Computed values

HSE06 predicts that KGeO₆I in #149 has an a of 5.020 Å and a cell parameter along the c axis of 6.095 Å. r2SCAN gives Mg5In in C2/m an a of 13.25 Å, a b of 4.490 Å and a cell parameter along the c axis of 4.517 Å. r2SCAN gives a substitutional Zr impurity at the Ti site in orthorhombic barium titanate (1 in 8) an a of 3.995 Å, a b of 5.745 Å, a cell parameter along the c axis of 5.770 Å, an average distance from the dopant site to its 6 nearest neighbors of 2.099 Å and a change in cell volume per atom of 1.682 %. r2SCAN gives Zn₆Se₅Te in #156 an a of 4.052 Å and a cell parameter along the c axis of 19.98 Å. r2SCAN predicts that Sc7Ge2Te2 in Imm2 has an a of 4.002 Å, a b of 13.87 Å and a cell parameter along the c axis of 8.871 Å. r2SCAN gives cesium chromium telluride (CsCrTe₂) in #160 an a of 4.196 Å and a cell parameter along the c axis of 25.91 Å. r2SCAN gives hafnium silver germanide (HfAgGe₂) in #129 an a of 3.840 Å, a cell parameter along the c axis of 9.587 Å, a mass density of 10.14 g/cm³, an average nearest-neighbor distance of 2.746 Å and an average distance from Ag to its 8 nearest neighbors of 2.734 Å. HSE06 gives barium copper oxide (BaCuO₄) in #2 an a of 4.732 Å, a b of 6.175 Å, a cell parameter along the c axis of 6.089 Å, a mass density of 5.074 g/cm³, an average nearest-neighbor distance of 1.760 Å and an average distance from Ba to its 6 nearest neighbors of 2.720 Å. PBEsol gives indium aluminum sulfide (InAlS₂) in #2 an a of 5.889 Å, a b of 6.321 Å, a cell parameter along the c axis of 6.341 Å, a mass density of 3.695 g/cm³, an average nearest-neighbor distance of 2.433 Å and an average distance from Al to its 4 nearest neighbors of 2.273 Å. r2SCAN predicts that a substitutional Fe impurity at the Pt site in intermetallic PtCu₃ in #221 (1 in 8) has an a of 3.676 Å, an average distance from the dopant site to its 12 nearest neighbors of 2.571 Å and a change in cell volume per atom of -0.603 %. r2SCAN predicts that intermetallic BaMgAuZn in #160 has an a of 4.704 Å and a cell parameter along the c axis of 17.16 Å. PBEsol gives a (100) thin film of barium copper germanide (BaCuGe₃) (about 9 Å thick (on the ordered crystal's own axes)) an a of 4.522 Å, a b of 10.11 Å, an average nearest-neighbor distance of 2.638 Å and a thickness t measured between outermost atomic centres of 6.854 Å. r2SCAN gives ZrHf₅C₄N₂ in #156 an a of 3.265 Å and a cell parameter along the c axis of 16.00 Å. r2SCAN predicts that a substitutional Zn impurity at the Cu site in chalcopyrite CuBS₂ (25% Zn) has an a of 5.026 Å, an average distance from the dopant site to its 4 nearest neighbors of 2.310 Å and a change in cell volume per atom of 1.346 %. r2SCAN gives francium yttrium oxide (FrYO₂) in #194 an a of 3.576 Å and a cell parameter along the c axis of 13.90 Å. r2SCAN gives a substitutional Mo impurity at the Nb site in CuNb₂C MAX phase (1 in 16) an a of 3.129 Å, a cell parameter along the c axis of 13.09 Å, an average distance from the dopant site to its 3 nearest neighbors of 2.094 Å and a change in cell volume per atom of -0.580 %. PBEsol gives hafnium titanium vanadium nitride (Hf₃Ti₂VN₆) in #156 an a of 3.078 Å and a cell parameter along the c axis of 14.96 Å. r2SCAN predicts that a substitutional Pd impurity at the Pt site in intermetallic SrPtZn in #62 (1 in 8) has an a of 7.432 Å, a b of 4.524 Å, a cell parameter along the c axis of 7.779 Å, an average distance from the dopant site to its 4 nearest neighbors of 2.704 Å and a change in cell volume per atom of 0.246 %. r2SCAN+rVV10 predicts that Te substituting for Se in PdSe2 in P21/c (6.25% Te) has an a of 4.205 Å, a b of 5.749 Å, a cell parameter along the c axis of 5.912 Å, an average distance from the dopant site to its 3 nearest neighbors of 2.574 Å and a change in cell volume per atom of 1.603 %. PBEsol gives Fe substituting for Ni in Y2IrNi in P4/mmm (1 in 8) an a of 4.761 Å, a cell parameter along the c axis of 3.358 Å, an average distance from the dopant site to its 8 nearest neighbors of 2.903 Å and a change in cell volume per atom of -0.113 %. r2SCAN predicts that tantalum niobium carbide (Ta₂Nb₂C₃) in #166 has an a of 3.132 Å, a cell parameter along the c axis of 30.66 Å, a mass density of 11.16 g/cm³, an average nearest-neighbor distance of 2.193 Å and a separation of the closest pair of atoms of 2.162 Å. rev-vdW-DF2 gives ZrSnS2Te2 in C2/m an a of 6.571 Å, a b of 3.802 Å, a cell parameter along the c axis of 12.48 Å, a mass density of 5.638 g/cm³, an average nearest-neighbor distance of 2.758 Å and an average distance from Zr to its 6 nearest neighbors of 2.888 Å. PBEsol predicts that a substitutional Sr impurity at the Na site (site 3 of 3) in sodium neptunium oxide (Na₅NpO₆) in #12 (1 in 15) has an a of 5.892 Å, a b of 10.09 Å, a cell parameter along the c axis of 5.770 Å, an average distance from the dopant site to its 6 nearest neighbors of 2.435 Å and a change in cell volume per atom of 3.183 %. r2SCAN predicts that intermetallic RuNi₆Zn in #123 has an a of 3.543 Å and a cell parameter along the c axis of 7.070 Å.